Within r2SCAN with HSE06 band edges, Pd on Ti's site in rutile TiO2 [P42/mnm] (remark: further charges may be stable) is found to have a transition level above valence band (-3/-4) of 3.05 eV and a transition level below conduction band (-3/-4) of 0.33 eV.
Within r2SCAN with HSE06 band edges, the point defect V$_{Pb}$ in Rb$_{2}$Li$_{14}$Pb$_{3}$O$_{14}$ [Immm, orthorhombic] (site 4i at 0 0 0.23) is found to have a transition level above valence band (0/-1) of 1.90 eV, a transition level below conduction band (0/-1) of 1.52 eV, a transition level above valence band (-1/-2) of 2.14 eV and a transition level below conduction band (-1/-2) of 1.28 eV.
Within r2SCAN with HSE06 band edges, the point defect F$_{i}$ in ZnPtF$_{6}$ [R$\bar{3}$, rhombohedral] (remark: further charges may be stable) is found to have a transition level above valence band (0/-1) of 2.46 eV and a transition level below conduction band (0/-1) of 1.90 eV.
H$_{i}$-H$_{i}$ in cuprite Cu$_{2}$O was studied in hybrid DFT (HSE06) (remark: shallow levels aren't counted), where its highest stable charge equals 1 e.
Within r2SCAN with HSE06 band edges, Mg4Sb2O9 [P-3c1] is found to have a p type limit above valence band of 1.74 eV and a n type limit below conduction band of 0.09 eV.
The point defect V$_{Se}$ in MgHgSe$_{2}$ [Cm, monoclinic] (site 2a at 0.31 0 0.44) was studied in DD-RSH-CAM (remark: further charges may be stable), where its transition level above valence band (+2/0) equals 1.48 eV and its transition level below conduction band (+2/0) equals 0.51 eV.
Within hybrid DFT (HSE06), Hf migration by the interstitial mechanism in ZnTe [F-43m] (zinc-blende, charge +1, unpaired electrons: 3) (remark: The search reached its limit of time before it had tried every likely hop, so a lower path is likelier than usual; If the spin changes on the way, to 1 unpaired electrons, the barrier in r2SCAN could be as low as 0.99 eV) is found to have a migration barrier (in all three dimensions) of 1.76 eV.
Within r2SCAN+rVV10, the (20-1) surface of C8H10K4O13 [C2] (ending in K over KO, from the bulk band edges) is found to have an electron affinity of 0.5 eV.
The (001) surface of BaCoTeO6 [C2] (ending in half a plane of Ba over 3 O) was studied in r2SCAN+U, where its moment within spheres of topmost atoms (Co) equals 0.90 μB.
Within DFT (r2SCAN), the (112) surface of tetragonal Mn$_{3}$Ge [I4/mmm, tetragonal] (outermost layer Mn$_{3}$Ge, subsurface Mn$_{3}$Ge) is found to have a surface energy of 1.4 J/m².
The (001) surface of GeBr$_{2}$F$_{10}$ [P2$_{1}$/c, monoclinic] (outermost layer half a plane of F, subsurface half a plane of F, Br, F, F, half a plane of F, F, Ge, F, half a plane of F and F) was studied in r2SCAN+rVV10, where its tensile surface stress averaged over directions equals 0.1 N/m.
Within r2SCAN with HSE06 band edges, the point defect V$_{Mg}$ in CsMgH$_{3}$ [R$\bar{3}$m, rhombohedral] (site 6c at 0 0 0.38, in equilibrium with the phases into which the crystal would decompose) is found to have a formation energy with Fermi level in mid gap of 2.08 eV.
The point defect Mg$_{Dy}$ in Dy$_{3}$AgGeS$_{7}$ [P6$_{3}$, hexagonal] was studied in r2SCAN with HSE06 band edges (remark: further charges may be stable), where its unpaired electrons outside 4f shells (charge 0) equals 1 and its unpaired electrons outside 4f shells (charge -1) equals 0.00.
Within DFT (r2SCAN), the (111) surface of fluorite-type PtSn$_{2}$ (outermost layer Sn, subsurface Pt) is found to have an outer atoms move out from slab middle (Sn) of 0.00 Å.
Within r2SCAN with HSE06 band edges, the point defect N$_{O}$ in RbZn$_{4}$(BO$_{3}$)$_{3}$ [P2/c, monoclinic] (site 4g at 0.27 0.3 0.04) is found to have an emission width at 300 K (electron capture at charge 0) of 0.74 eV.
Interstitial H in RbAgSe4 [P212121] (in the growth that favours it most) was studied in r2SCAN+rVV10 with HSE06 band edges, where its formation energy with Fermi level at valence band top (charge +1) equals 0.65 eV, its formation energy with Fermi level at valence band top (charge 0) equals 1.40 eV and its formation energy with Fermi level at valence band top (charge -1) equals 2.19 eV.
Within DFT (r2SCAN), the (10-11) surface of CuGeO3 [R-3] (ending in Cu over 2 O) is found to have a surface energy of 0.6 J/m².
Within r2SCAN+rVV10, the (001) surface of KAl$_{2}$Br$_{7}$ [P2$_{1}$/c, monoclinic] (outermost layer Al, subsurface Br, from the bulk band edges) is found to have an ionization energy of 7.4 eV.
MgZnSe$_{2}$ [Pmn2$_{1}$, orthorhombic] was studied in r2SCAN+rVV10, where its volume equals 24 Å³ per atom.
Within DFT (r2SCAN), the (010) surface of Sr$_{6}$Co(CN$_{2}$)$_{2}$N$_{3}$ [P2$_{1}$2$_{1}$2, orthorhombic] (outermost layer half a plane of N, subsurface C) is found to have a moment within spheres of topmost atoms (Co) of 1.58 μB.
The point defect Ta$_{Ge}$ in Ge$_{4}$Se$_{3}$S [P$\bar{1}$, triclinic] (site 2i at 0.24 0.62 0.62) was studied in r2SCAN+rVV10 with HSE06 band edges, where its zero phonon line (electron capture at charge +1) equals 0.80 eV, its relaxation energy (electron capture at charge +1) equals 0.52 eV, its mean phonon energy (electron capture at charge +1) equals 7 meV, its lower bound on the Huang Rhys factor (electron capture at charge +1) equals 70.5 and its classical barrier to nonradiative capture (electron capture at charge +1) equals 0.04 eV.
Within DD-RSH-CAM, the point defect Al$_{i}$ in zincblende InP is found to have a zero phonon line (hole capture at charge +2) of 0.83 eV, a relaxation energy (hole capture at charge +2) of 0.17 eV, a mean phonon energy (hole capture at charge +2) of 27 meV, a lower bound on the Huang Rhys factor (hole capture at charge +2) of 6.2, a classical barrier to nonradiative capture (hole capture at charge +2) of 0.65 eV and an emission peak if radiative (hole capture at charge +2) of 0.66 eV.
The (010) surface of KAsO$_{3}$ [P2$_{1}$2$_{1}$2$_{1}$, orthorhombic] (outermost layer O, subsurface O, from the bulk band edges) was studied in hybrid DFT (HSE06), where its electron affinity equals 3.7 eV.
Within DFT (r2SCAN), the (110) surface of B2AsP [P-4m2] (ending in half a plane of B over AsP) is found to have an outer atoms move out from slab middle (B) of -0.50 Å.
The point defect N$_{O}$ in TiGeO$_{4}$ [Cmmm, orthorhombic] (site 4h at 0.2 0 0.5) was studied in r2SCAN with HSE06 band edges, where its transition level above valence band (+1/0) equals 0.32 eV, its transition level below conduction band (+1/0) equals 2.58 eV, its transition level above valence band (0/-1) equals 1.40 eV and its transition level below conduction band (0/-1) equals 1.49 eV.
Within DFT (r2SCAN), the (100) surface of CuAlO(AsO4) [P21/c] (ending in Cu over O) is found to have a surface energy of 0.9 J/m².
The (100) surface of antiperovskite Ca3BiN [Pm-3m] (ending in half a plane of Ca2N over CaBi) was studied in DFT (r2SCAN), where its outer atoms move out from slab middle (N) equals -0.12 Å.
Within r2SCAN with HSE06 band edges, the point defect Ga$_{N}$ in Ga$_{7}$BN$_{8}$ [Cm, monoclinic] (site 4b at 0.08 0.28 0.53, in the growth that favours it most) (remark: further charges may be stable) is found to have a formation energy with Fermi level in mid gap of 3.90 eV.
Within DFT (r2SCAN), the (210) surface of KBaAsO$_{4}$ [Pnma, orthorhombic] (outermost layer O, subsurface O) is found to have a filled surface states above valence top of 0.40 eV and a tensile surface stress averaged over directions of 0.2 N/m.
The point defect S$_{Ge}$ in Ag$_{2}$BeGeS$_{4}$ [I$\bar{4}$, tetragonal] was studied in hybrid DFT (HSE06), where its transition level above valence band (+2/+1) equals 0.09 eV, its transition level below conduction band (+2/+1) equals 2.57 eV, its transition level above valence band (+1/0) equals 1.18 eV, its transition level below conduction band (+1/0) equals 1.48 eV, its transition level above valence band (0/-1) equals 1.20 eV and its transition level below conduction band (0/-1) equals 1.45 eV.
Within DFT (r2SCAN), the (10-11) surface of IrO3 [P6322] (ending in half a plane of O over O, O and Ir) is found to have a work function of 6.9 eV.
Migration of the Na vacancy in rocksalt NaI (q = -1) was studied in hybrid DFT (HSE06), where its migration barrier (one hop, over the shortest distance, 4.57 Å) equals 0.47 eV.